Simulation summary

With GGA-PBEsol, we obtain for Ge2Pt2Zn (No. 164) (at 2 GPa) an average DOS within approximately ±0.2 eV of the Fermi level of 0.430 states/eV per atom.
Calculations on Se4Sn2Te2Ti (No. 12) (-3% biaxial strain in the (001) plane) with rev-vdW-DF2 (remark: doubtful: it relaxed to a cell whose proportions differ from the given one's by over 8%) yield an average DOS within approximately ±0.2 eV of the Fermi level of 0.617 states/eV per atom, an energy relative to the unstrained structure of 8.859 meV per atom and an average in-plane stress (σxx + σyy)/2 (tensile > 0) of -1.943 GPa.
With GGA-PBEsol, we obtain for La4LiPd3 (No. 25) an average DOS within approximately ±0.2 eV of the Fermi level of 0.948 states/eV per atom.
Calculations on Mg4RuCu3 (P4/mmm) with GGA-PBEsol yield an average DOS within approximately ±0.2 eV of the Fermi level of 0.368 states/eV per atom, a GH of 39.23 GPa, a VRH-averaged elastic modulus E of 102.6 GPa, a second-order elastic constant C11 of 174.2 GPa, a second-order elastic constant C12 of 16.93 GPa and a second-order elastic constant C13 of 74.71 GPa.
Calculations on Ni3Sb2 (No. 72) with GGA-PBEsol yield an average DOS within approximately ±0.2 eV of the Fermi level of 0.481 states/eV per atom.
When unstrained V2O3 (R-3c) is measured, the ordered moment is 1.2 μB (for V). With DFT-LDA, we obtain for corundum-type V2O3 (R-3c) (+0.5% biaxial strain in the (11-20) plane) an average DOS within approximately ±0.2 eV of the Fermi level of 0.651 states/eV per atom, a spin polarization near the Fermi level of 51.91 % and a largest single-site spin moment (m_max) of 0.933 μB.
Calculations on SrWPO2 (P4/mmm) (at 4 GPa) with r2SCAN meta-GGA yield an average DOS within approximately ±0.2 eV of the Fermi level of 0.247 states/eV per atom.
With SCAN, we obtain for Ni2AgSn (Amm2) an average DOS within approximately ±0.2 eV of the Fermi level of 0.643 states/eV per atom.
Calculations on Ge2P2Sr (No. 166) (+0.75% uniaxial strain along [0001]) with r2SCAN+rVV10 yield an average DOS within approximately ±0.2 eV of the Fermi level of 0.048 states/eV per atom, an energy relative to the unstrained structure of 0.237 meV per atom and an axial stress under uniaxial loading (tensile positive) of 0.565 GPa.
With LDA (VWN), we obtain for Mo2Pt3 (No. 156) (at 12 GPa) an average DOS within approximately ±0.2 eV of the Fermi level of 0.819 states/eV per atom.
Calculations on CsCl-type AlRu (+1.6% biaxial strain in the (110) plane) with HISS+SOC yield an average DOS within approximately ±0.2 eV of the Fermi level of 0.566 states/eV per atom, a Fermi velocity averaged over the Fermi surface of 6.822 10⁵ m/s, an energy relative to the unstrained structure of 8.631 meV per atom and an average in-plane stress (σxx + σyy)/2 (tensile > 0) of 6.516 GPa.
Calculations on CaCoP2Rh (No. 119) (+1.5% biaxial strain in the (100) plane, other dimensions held) with BLYP (remark: doubtful: the average over energy may be far from the value at the Fermi level itself, and can even change the other way) yield an average DOS within approximately ±0.2 eV of the Fermi level of 0.623 states/eV per atom.
Calculations on NbMnFe (Imma) (+2% uniaxial strain along [100], other dimensions held) with r2SCAN meta-GGA yield an average DOS within approximately ±0.2 eV of the Fermi level of 1.251 states/eV per atom, an energy relative to the unstrained structure of 6.406 meV per atom and an axial stress under uniaxial loading (tensile positive) of 8.050 GPa.
Calculations on CMoSi2TaY2 (No. 8) (on the lattice of Y2CrMoCSi2) with r2SCAN meta-GGA yield an average DOS within approximately ±0.2 eV of the Fermi level of 0.362 states/eV per atom.
Calculations on Ag5Zn3 (No. 123) with GGA-PBEsol yield an average DOS within approximately ±0.2 eV of the Fermi level of 0.253 states/eV per atom.
With r2SCAN+rVV10, we obtain for HfMgNSn (No. 63) an average DOS within approximately ±0.2 eV of the Fermi level of 0.347 states/eV per atom.